We ran PBE+D3(BJ) on cubic ordered Al0.25Ga0.75P in P-43m, No. 215 and found that its E_mix (ref. AlP and GaP, both F-43m) is 2.685 meV/atom.
When cubic ordered Al0.75Ga0.25P in P-43m, No. 215 is calculated with GFN1-xTB (tight binding), the E_mix (ref. AlP and GaP, both F-43m) is -35.20 meV/atom.
When tetragonal ordered Al0.5Ga0.5P in P-4m2, No. 115 is calculated with PBE0 (remark: doubtful: it includes the strain energy of another functional's geometry), the E_mix (ref. AlP and GaP, both F-43m) is 2.690 meV/atom.